First-principles data

At the LDA on r2SCAN+rVV10 geometries level, an unsupported (0001)-oriented slab of 6 cation layers from the P-3m1 hexagonal polymorph of La2O3 (1 lutetium in place of lanthanum per 53 Å² cell, second cation layer, clean surfaces, 2×2, Miller indices from a 3.9×3.9×6.1 Å cell) (remark: the same calculation in r2SCAN+rVV10 missed its lab check) shows a segregation energy from the film's middle (negative if favorable) of -0.316 eV per Lu. According to r²SCAN, a Ga atom (bonded to 4 O; to 5 O without the defect; 2.05 Å from the defect) at an O vacancy (charge +2; the missing O was bonded to 1 In and 2 Ga; nearest metals Ga at 2.1 Å, Ga at 2.4 Å, In at 2.5 Å, Ga at 3.6 Å and Ga at 3.6 Å) in amorphous indium gallium oxide with an atomic In:Ga ratio of 1:5 (remark: such values missed their lab check; a learned potential made the glass; includes a lasting rearrangement of the glass) has a quadrupole coupling C_Q of ⁷¹Ga of -8.8 MHz and a field-gradient asymmetry η of 0.55. According to r²SCAN, a C substitutional on N complexed with H at an interstitial site in cubic BN in F-43m, no. 216 (charge 0, Cs symmetry, atom: the defect's C, with 1 H and 4 B as neighbours) has a single-atom (Einstein) wavenumber (stiffest axis, with all other atoms held) of 1212 cm-1, a single-atom (Einstein) wavenumber (middle axis, with all other atoms held) of 1029 cm-1 and a single-atom (Einstein) wavenumber (softest axis, with all other atoms held) of 696 cm-1. At the ωB97M-V//ωB97X-D3(BJ) level, the exit-channel complex of the gas-phase protolysis WCl6 + (CH3)3CNH2 ⟶ W((CH3)3CNH)Cl5 + HCl (spin multiplicity 1) (remark: not checked against measurements) shows an enthalpy at 298 K relative to the separated reactants of 39.2 kJ/mol. According to r²SCAN, a N substitutional on O complexed with a S substitutional on O in α-quartz SiO2 (ground-state configuration in each charge state) (remark: not checked against measurements) has a relaxation volume (charge -1, Fermi level at the valence band top) of 24.7 Å³, a relaxation volume (charge -1, Fermi level at the conduction band bottom) of 9.8 Å³, a slope of the formation energy with tensile biaxial strain in the (001) plane (charge -1, Fermi level at the valence band top) of -116 meV/%, a slope of the formation energy with tensile strain under uniaxial stress along [100] (charge -1, Fermi level at the valence band top, minimum over orientations) of -75 meV/% and a slope of the formation energy with tensile strain under uniaxial stress along [100] (charge -1, Fermi level at the valence band top, maximum over orientations) of -26 meV/%. According to r2SCAN+rVV10, the reaction O-H* + Hf(NMe2)4 → O-Hf(NMe2)3* + HNMe2 (first ligand exchange) on hydroxylated monoclinic HfO2(-111), with 2.3 terminal OH, 2.3 bridging OH and 2.3 H2O per nm² (periodic cell with a 1.31 nm² cross section) (remark: this method missed its lab check on barriers; a barrierless path may exist; the path ends above the lowest product, and the step's own rise may be far lower) has an overall barrier (largest rise from any state to a later one, desorption included) of 0.58 eV. At the LDA level, rutile-structured TiO2 with In-for-Ti and F-for-O substitutions (1 and 1, respectively, per 16-f.u. supercell) (lowest-energy config. found, zero-stress cell, s.g. Cm, ideal-rutile axes a ≤ b, monodomain, const. strain, 0 K) (remark: the same calculation in r2SCAN+rVV10 missed its lab check; functionals disagree on how polar it is; the cell is polar, so this may be a frozen ferroelectric's response; undoped rutile TiO2 comes out much too soft) shows a mean static permittivity of 354, a static permittivity along a of 296, a static permittivity along b of 296 and a static permittivity along c of 469. At the rev-vdW-DF2 on r2SCAN+rVV10 geometries level, the reaction Zr-O + H2 → Zr-H + H-O of one molecule with one Zr-O bond in amorphous Zr2Al2O7 network (one representative bond of length 2.17 Å between the attacked Zr (bound to 7 O) and the departing O (bound to 1 Al and 2 Zr, at 97° and 107° to the bond)) (remark: the same calculation in r2SCAN+rVV10 missed its lab check on reaction energies; a learned potential made the glass; other bonds change too; the search is unsure in glasses with a metal; the attacked bond doesn't fully break) shows a reaction energy (from the free gas and the empty glass, negative if favourable) of 1.84 eV.